First-principles data

formula & space group & method & result \\
\hline
FrScSe2 & P63/mmc & HSE & elastic constant C33 87.77 GPa; elastic constant C44 23.05 GPa; Voigt-Reuss-Hill Poisson ratio ν_VRH 0.249; longitudinal wave velocity of the polycrystalline aggregate 3.536 km/s; transverse acoustic velocity vT in polycrystalline form 2.043 km/s; ΘD (elastic) 217.5 K \\
rhombohedral Ta2Ti3Ge & R-3m, no. 166 & GGA-PBEsol & elastic constant C33 295.1 GPa; elastic constant C44 80.79 GPa; directionally averaged bare plasma frequency 2.987 eV; free-carrier plasma energy in the ab plane 2.998 eV; intraband plasma frequency ωp (E ∥ c) 2.963 eV; mean ρ0 × λ over crystal directions 13.97 10⁻¹⁶ Ω m² \\
Lu2PtAl3 & R-3m & GGA-PBEsol & elastic constant C33 216.9 GPa; elastic constant C44 65.56 GPa; directionally averaged bare plasma frequency 4.480 eV; free-carrier plasma energy in the ab plane 4.331 eV; intraband plasma frequency ωp (E ∥ c) 4.765 eV; mean ρ0 × λ over crystal directions 12.60 10⁻¹⁶ Ω m² \\
CrCdInF6 & P312 & HSE & elastic constant C33 27.67 GPa; elastic constant C44 7.68 GPa; largest local magnetic moment (spin contribution) 2.591 Bohr magnetons; Voigt-Reuss-Hill Poisson ratio ν_VRH 0.358; longitudinal wave velocity of the polycrystalline aggregate 3.301 km/s; transverse acoustic velocity vT in polycrystalline form 1.552 km/s \\
tetragonal ScTa3Ag4 & I4mm, no. 107 & HSE & elastic constant C33 171.5 GPa; elastic constant C44 90.44 GPa; Voigt-Reuss-Hill Poisson ratio ν_VRH 0.341; longitudinal wave velocity of the polycrystalline aggregate 4.084 km/s; transverse acoustic velocity vT in polycrystalline form 2.007 km/s; ΘD (elastic) 255.9 K \\
Nb2VMn3 & P4/mmm & SOGGA & elastic constant C33 478.6 GPa; elastic constant C44 73.96 GPa; Voigt-Reuss-Hill Poisson ratio ν_VRH 0.316; longitudinal wave velocity of the polycrystalline aggregate 6.746 km/s; transverse acoustic velocity vT in polycrystalline form 3.499 km/s; ΘD (elastic) 496.1 K \\
trigonal Al3BN2As2 & P3m1, no. 156 & HSE & elastic constant C33 301.3 GPa; elastic constant C44 55.17 GPa; Voigt-Reuss-Hill Poisson ratio ν_VRH 0.259; longitudinal wave velocity of the polycrystalline aggregate 7.614 km/s; transverse acoustic velocity vT in polycrystalline form 4.343 km/s; ΘD (elastic) 596.6 K \\
trigonal Ir2Si3 & P-3m1, no. 164 & GGA-PBEsol & elastic constant C33 323.8 GPa; elastic constant C44 73.14 GPa; directionally averaged bare plasma frequency 4.769 eV; free-carrier plasma energy in the ab plane 5.340 eV; intraband plasma frequency ωp (E ∥ c) 3.345 eV; mean ρ0 × λ over crystal directions 18.21 10⁻¹⁶ Ω m² \\
rhombohedral Lu2Y2GaN5 & R-3m, no. 166 & PBE0 & elastic constant C33 372.9 GPa; elastic constant C44 93.89 GPa; Voigt-Reuss-Hill Poisson ratio ν_VRH 0.304; longitudinal wave velocity of the polycrystalline aggregate 5.903 km/s; transverse acoustic velocity vT in polycrystalline form 3.131 km/s; ΘD (elastic) 442.6 K \\
rhombohedral Hf2WAl3 & R-3m, no. 166 & GGA-PBEsol & elastic constant C33 286.4 GPa; elastic constant C44 110.3 GPa; Voigt-Reuss-Hill Poisson ratio ν_VRH 0.233; longitudinal wave velocity of the polycrystalline aggregate 5.312 km/s; transverse acoustic velocity vT in polycrystalline form 3.135 km/s; ΘD (elastic) 400.6 K \\
Ti2VAlC2 & P63mc & GGA-PBEsol & elastic constant C33 330.4 GPa; elastic constant C44 148.4 GPa; Voigt-Reuss-Hill Poisson ratio ν_VRH 0.189; longitudinal wave velocity of the polycrystalline aggregate 8.911 km/s; transverse acoustic velocity vT in polycrystalline form 5.517 km/s; ΘD (elastic) 795.8 K \\
tetragonal Pd2AuIn & P4/mmm, no. 123 & optPBE-vdW & elastic constant C33 176.6 GPa; elastic constant C44 65.04 GPa; Voigt-Reuss-Hill Poisson ratio ν_VRH 0.334; longitudinal wave velocity of the polycrystalline aggregate 3.957 km/s; transverse acoustic velocity vT in polycrystalline form 1.976 km/s; ΘD (elastic) 255.0 K \\
Na2AlGaS4 & I-42m & GGA-PBEsol & elastic constant C33 136.8 GPa; elastic constant C44 15.33 GPa; Voigt-Reuss-Hill Poisson ratio ν_VRH 0.280; longitudinal wave velocity of the polycrystalline aggregate 4.628 km/s; transverse acoustic velocity vT in polycrystalline form 2.558 km/s; ΘD (elastic) 315.2 K \\
tetragonal SrNi2Si2N & I4/mmm, no. 139 & GGA-PBEsol & elastic constant C33 292.8 GPa; elastic constant C44 65.36 GPa; Voigt-Reuss-Hill Poisson ratio ν_VRH 0.314; longitudinal wave velocity of the polycrystalline aggregate 6.305 km/s; transverse acoustic velocity vT in polycrystalline form 3.283 km/s; ΘD (elastic) 451.1 K \\
tetragonal BNbO4 & I-4, no. 82 & LDA+U & elastic constant C33 173.1 GPa; elastic constant C44 46.88 GPa; Voigt-Reuss-Hill Poisson ratio ν_VRH 0.384; longitudinal wave velocity of the polycrystalline aggregate 8.569 km/s; transverse acoustic velocity vT in polycrystalline form 3.714 km/s; ΘD (elastic) 476.0 K \\
hexagonal TiBC & P63/mmc, no. 194 & GGA-PBEsol & elastic constant C33 323.9 GPa; elastic constant C44 171.9 GPa; directionally averaged bare plasma frequency 6.976 eV; free-carrier plasma energy in the ab plane 6.779 eV; intraband plasma frequency ωp (E ∥ c) 7.354 eV; mean ρ0 × λ over crystal directions 5.779 10⁻¹⁶ Ω m² \\
Sr3Ag2Zn2P4 & P-3m1 & GGA-PBEsol & elastic constant C33 98.13 GPa; elastic constant C44 35.81 GPa; Voigt-Reuss-Hill Poisson ratio ν_VRH 0.251; longitudinal wave velocity of the polycrystalline aggregate 4.811 km/s; transverse acoustic velocity vT in polycrystalline form 2.774 km/s; ΘD (elastic) 329.5 K \\
tetragonal WMo2Al & P42/mmc, no. 131 & GGA-PBEsol & elastic constant C33 498.9 GPa; elastic constant C44 113.9 GPa; Voigt-Reuss-Hill Poisson ratio ν_VRH 0.268; longitudinal wave velocity of the polycrystalline aggregate 6.224 km/s; transverse acoustic velocity vT in polycrystalline form 3.507 km/s; ΘD (elastic) 471.1 K \\
hexagonal CaHgO2 & P63/mmc, no. 194 & GGA-PBEsol & elastic constant C33 257.1 GPa; elastic constant C44 3.33 GPa; Voigt-Reuss-Hill Poisson ratio ν_VRH 0.395 \\
tetragonal TiTaIn2 & P4/mmm, no. 123 & GGA-PBEsol & elastic constant C33 180.5 GPa; elastic constant C44 85.00 GPa; Voigt-Reuss-Hill Poisson ratio ν_VRH 0.301; longitudinal wave velocity of the polycrystalline aggregate 4.510 km/s; transverse acoustic velocity vT in polycrystalline form 2.408 km/s; ΘD (elastic) 302.0 K \\
CaMgGe & P63/mmc & r²SCAN & elastic constant C33 40.90 GPa; elastic constant C44 44.19 GPa; directionally averaged bare plasma frequency 1.935 eV; free-carrier plasma energy in the ab plane 1.809 eV; intraband plasma frequency ωp (E ∥ c) 2.165 eV; mean ρ0 × λ over crystal directions 82.11 10⁻¹⁶ Ω m² \\
rhombohedral Y2InS & R-3m, no. 166 & GGA-PBEsol & elastic constant C33 110.7 GPa; elastic constant C44 55.52 GPa; directionally averaged bare plasma frequency 3.718 eV; free-carrier plasma energy in the ab plane 3.981 eV; intraband plasma frequency ωp (E ∥ c) 3.127 eV; mean ρ0 × λ over crystal directions 19.02 10⁻¹⁶ Ω m² \\
tetragonal LaRuCuB2 & I-4m2, no. 119 & GGA-PBEsol & elastic constant C33 163.5 GPa; elastic constant C44 66.14 GPa; directionally averaged bare plasma frequency 4.213 eV; free-carrier plasma energy in the ab plane 3.718 eV; intraband plasma frequency ωp (E ∥ c) 5.060 eV; mean ρ0 × λ over crystal directions 13.28 10⁻¹⁶ Ω m² \\
YZrB4 & P6/mmm & DFT-LDA & elastic constant C33 412.7 GPa; elastic constant C44 223.1 GPa; Voigt-Reuss-Hill Poisson ratio ν_VRH 0.136; longitudinal wave velocity of the polycrystalline aggregate 9.260 km/s; transverse acoustic velocity vT in polycrystalline form 6.013 km/s; ΘD (elastic) 893.3 K \\
Ba2CuAu & P63/mmc & GGA-PBEsol & elastic constant C33 21.13 GPa; elastic constant C44 4.51 GPa; max. Γ phonon freq. (computed cell) 148.3 cm-1; energy relative to the composition-weighted average of BaCu and BaAu in their P63/mmc forms -41.89 meV per atom; Voigt-Reuss-Hill Poisson ratio ν_VRH 0.313; longitudinal wave velocity of the polycrystalline aggregate 2.233 km/s \\
tetragonal Sr2CaInN & P4/mmm, no. 123 & HSE12s & elastic constant C33 82.33 GPa; elastic constant C44 38.94 GPa; Voigt-Reuss-Hill Poisson ratio ν_VRH 0.227; longitudinal wave velocity of the polycrystalline aggregate 4.466 km/s; transverse acoustic velocity vT in polycrystalline form 2.654 km/s; ΘD (elastic) 288.9 K \\
Sn2S2SeTe & P3m1 & rVV10 & elastic constant C33 32.98 GPa; elastic constant C44 7.78 GPa; Voigt-Reuss-Hill Poisson ratio ν_VRH 0.320 \\
tetragonal YHf2N3 & I4/mmm, no. 139 & GGA-PBEsol & elastic constant C33 543.8 GPa; elastic constant C44 149.0 GPa; Voigt-Reuss-Hill Poisson ratio ν_VRH 0.219; longitudinal wave velocity of the polycrystalline aggregate 6.487 km/s; transverse acoustic velocity vT in polycrystalline form 3.891 km/s; ΘD (elastic) 556.5 K \\
hexagonal Mg2PdAl & P63/mmc, no. 194 & GGA-PBEsol & elastic constant C33 112.8 GPa; elastic constant C44 47.72 GPa; Voigt-Reuss-Hill Poisson ratio ν_VRH 0.271; longitudinal wave velocity of the polycrystalline aggregate 5.729 km/s; transverse acoustic velocity vT in polycrystalline form 3.211 km/s; ΘD (elastic) 407.3 K \\
Ag2ScGaSe4 & I-4 & PBE0 & elastic constant C33 65.66 GPa; elastic constant C44 16.26 GPa; Voigt-Reuss-Hill Poisson ratio ν_VRH 0.385; longitudinal wave velocity of the polycrystalline aggregate 3.696 km/s; transverse acoustic velocity vT in polycrystalline form 1.598 km/s; ΘD (elastic) 180.2 K \\
tetragonal Zr4NiSn & I422, no. 97 & GGA-PBEsol & elastic constant C33 154.4 GPa; elastic constant C44 37.57 GPa; directionally averaged bare plasma frequency 2.501 eV; free-carrier plasma energy in the ab plane 2.154 eV; intraband plasma frequency ωp (E ∥ c) 3.080 eV; mean ρ0 × λ over crystal directions 16.59 10⁻¹⁶ Ω m² \\
tetragonal Cs2TeO4 & I-42m, no. 121 & GGA-PBEsol & elastic constant C33 14.86 GPa; elastic constant C44 1.62 GPa; Voigt-Reuss-Hill Poisson ratio ν_VRH 0.427; longitudinal wave velocity of the polycrystalline aggregate 2.335 km/s; transverse acoustic velocity vT in polycrystalline form 0.833 km/s; ΘD (elastic) 87.85 K \\